Computed values

According to r2SCAN, the (311) surface of Ti3WCo2O (Fd-3m) has a surface energy of 2.70 J/m2.

At the r2SCAN+rVV10 level, the (11-20) facet of AsLiSeSr<sub>2</sub> (No. 194) shows a surface energy of 0.84 J/m2.